Computed values

Compound & Symmetry & Method & Result \\
\hline
IrSnTa & F$\bar{4}$3m, #216 & GGA-PBEsol & hole mass (harmonic mean over directions) 0.696 m_e; shear modulus (Hill average) 80.33 GPa; Young's modulus (Hill average) 212.5 GPa; elastic constant C11 295.3 GPa; elastic constant C12 151.9 GPa \\
SSe$_{3}$TeZn$_{5}$ & Cm, #8 & r²SCAN & hole mass (harmonic mean over directions) 0.440 m_e; shear modulus (Hill average) 29.97 GPa; Young's modulus (Hill average) 77.69 GPa; highest zone-centre vibration of the computed cell 306.1 cm⁻¹; energy of mixing from Zn5Se4Te and Zn5S4Te in the Imm2 structure 3.116 meV/atom; Poisson's ratio (Hill average) 0.296 \\
Al$_{2}$Au$_{2}$SSe$_{3}$ & P1, #1 & GGA-PBEsol & hole mass (harmonic mean over directions) 0.396 m_e; shear modulus (Hill average) 28.99 GPa; Young's modulus (Hill average) 76.32 GPa; highest zone-centre vibration of the computed cell 408.7 cm⁻¹; energy of mixing from AuAlS2 and AuAlSe2 in the C2/c structure 6.992 meV/atom; Poisson's ratio (Hill average) 0.316 \\
Sn2TiS3Se3 & P3m1 & r²SCAN+D3(BJ) & hole mass (harmonic mean over directions) 0.220 m_e \\